an O vacancy near the interface of GeO2 on Ge(001) (model 2), 1.5 Å into the Ge from interface 1, total charge 0, reaction: Ge-Ge + H2O → Ge-OH + H-Ge | r²SCAN (remark: one path at one site in one model; the products have a lower arrangement; not checked against measurements) | reverse activation energy 0.64 eV | ΔE = E_final − E_initial 1.48 eV
Si0.5Ge0.5(100)(2×1)-H with all dimer atoms singly H-terminated, reaction Si-H* + SiH3(NiPr2) → Si-SiH3* + HNiPr2 (ligand exchange on a hydrogen-ended surface), cell cross-section 1.22 nm² parallel to the surface | rev-vdW-DF2//r²SCAN+rVV10 (remark: not checked against measurements; a higher saddle may lie on the way; one random arrangement of the alloy; the by-product is still bonded) | ΔE‡_rev (adsorbed products) 0.41 eV